SiH3(NMe2) on the adsorbate-free Cu(100) surface, molecularly adsorbed at 0.99 per nm² by rev-vdW-DF2 => shortest bond from adsorbate H to surface Cu 1.62 Å